crystal  symmetry  system  theory  result  observed
rock-salt gallium arsenide  Fm3̄m  -  r2SCAN meta-GGA  density of states within about 0.2 eV of the Fermi level 0.529 states/eV per atom; mean Fermi velocity 9.401 10⁵ m/s  -
Zn₂AsH  P4/mmm  -  PET-OMAD-S (machine-learned potential)  bulk modulus 84 GPa  -
InGaN2  P-4m2  -1% biaxial strain in the (001) plane  DFT (PBEsol)  volume 13.2 Å³/atom  -
L11 CoPt  -  -  DFT (PBE)  density of states within about 0.2 eV of the Fermi level 1.008 states/eV per atom; mean Fermi velocity 4.062 10⁵ m/s; spin polarisation near the Fermi level -63.40 %; largest spin moment on one atom 1.881 μB  CoPt (CuAuI type, P4/mmm): ordered moment 1.6 μB (for Co, ordered)
intermetallic CoCu₂Ga  P4mm  lattice parameters set to CoCu₂Al values  DFT (PBEsol)  calculated band gap 0.00 eV  -
alpha-quartz silica  P3₁21  -  non-SCC DFTB (tight binding)  energy relative to the P41212 structure -1.77 meV/atom  -
germanium  -  sheet  PET-OMat-S (machine-learned potential)  mean in-plane Young's modulus of the sheet 32.26 N/m  -
TiHfCN  P4/mmm  -  PET-OMAD-S (machine-learned potential)  energy of formation -1.45 eV/atom  -